{"formula": "4H-silicon carbide", "case": "point defect O_i, 4H polytype, charge -2, C3v symmetry", "xc": "PBEsol at r2SCAN's lattice", "remark": "further local modes may be missing", "mean O–Si distance (defect O to 4 Si neighbours) [Å]": 1.794}